DFT results

We ran r2SCAN on the magnesium rhodium arsenide MgRhAs (Pnma, orthorhombic) and found that its volume per atom is 16 A^3/atom.
When ThSiTe (I4/mmm, tetragonal) is calculated with r2SCAN+rVV10, the volume per atom is 27 A^3/atom.